r2SCAN gives a K$_{Ni}$ center in orthorhombic NiSi (space group No. 62) (rich limits set by the pure elements or spontaneous vacancies, ignoring other compounds) (remark: not checked against measurements) a K impurity formation energy in the Ni-rich limit, referenced to bulk K of 7.32 eV and a K impurity formation energy in the Si-rich limit, referenced to bulk K of 6.37 eV.

r2SCAN+rVV10 on r2SCAN geometries predicts that interstitially incorporated Rh in amorphous ZrO$_2$ (charge +2, Fermi level at mid-gap, mean over cells' lowest sites) (remark: not checked against measurements; a learned potential made the glass) has a heat of solution relative to bulk Rh of 1.41 eV and a solution energy with a gas-phase Rh atom as reference of -4.38 eV.

PBEsol on r2SCAN geometries gives interstitially incorporated Rh in amorphous Si$_4$O$_5$N$_2$ (charge +3, Fermi level at mid-gap, mean over cells' lowest sites) (remark: not checked against measurements; a learned potential made the glass; an electronic state is unsure) a heat of solution relative to bulk Rh of 8.72 eV and a solution energy with a gas-phase Rh atom as reference of 2.05 eV.

RPBE on rescaled r2SCAN geometries gives a Br$_{i}$ center in cubic Ni$_3$Al (space group No. 221) (most stable site, Br next to 6 Ni, host Ni displaced off the lattice sites, Br taken from Br2 gas) (remark: not checked against measurements; run without spin, though r2SCAN would give the crystal moments; the small cell strains the interstitial, raising its energy) a heat of solution without zero-point correction of 5.53 eV and a ΔE$_{sol}$ (with r2SCAN ZPE correction) of 5.57 eV.

RPBE on r2SCAN geometries gives a Ga$_{Al}$ center in cubic RhAl (space group No. 221) (remark: not checked against measurements) a Ga impurity formation energy, referenced to bulk Ga and bulk Al of 0.85 eV.

r2SCAN gives Fe on C's site in TaC (space group Fm-3m) (rich limits set by the pure elements or spontaneous vacancies, ignoring other compounds) (remark: not checked against measurements) a Fe impurity formation energy in the Ta-rich limit, referenced to bulk Fe of 3.79 eV and a Fe impurity formation energy in the C-rich limit, referenced to bulk Fe of 4.42 eV.

optB86b-vdW on r2SCAN geometries predicts that an Ag$_{Al}$ center in trigonal Ni$_2$Al$_3$ (space group No. 164) (the lowest of the inequivalent sites, rich limits set by the pure elements or spontaneous vacancies, ignoring other compounds) (remark: not checked against measurements) has an Ag impurity formation energy in the Ni-rich limit, referenced to bulk Ag of 0.59 eV and an Ag impurity formation energy in the Al-rich limit, referenced to bulk Ag of 1.62 eV.

r2SCAN gives Ge on C's site in HfC (space group Fm-3m) (rich limits set by the pure elements or spontaneous vacancies, ignoring other compounds) (remark: not checked against measurements) a Ge impurity formation energy in the Hf-rich limit, referenced to bulk Ge of 2.10 eV and a Ge impurity formation energy in the C-rich limit, referenced to bulk Ge of 3.54 eV.